DFT (PBE) run on CoCu [Cm] finished: net magnetization = 0.77 μB/atom
WC run on B₂CoNi₃ [Fmm2] finished: net magnetization = 0.12 μB/atom
DFT (PBEsol) run on C₆Cr₂HfTa₃ [C2], ferromagnetic order finished: net magnetization = 0.32 μB/atom
PW91 run on Cr₃GeNa₃O₈ [P2/m] finished: net magnetization = 0.20 μB/atom
DFT (PBE) run on Fe2PtCo [Pmmm], on the lattice of Fe2PtPd finished: net magnetization = 1.93 μB/atom
DFT (r2SCAN) run on ordered Rb₁.₅K₀.₅CrF₆ [P4̄m2] finished: net magnetization = 0.22 μB/atom
MS2 run on Pt2ReGa [Fm-3m], on the lattice of Pt2MnGa finished: net magnetization = 0.01 μB/atom
DFT (r2SCAN) run on RbLaV2O7 [P4/mmm] finished: net magnetization = 0.00 μB/atom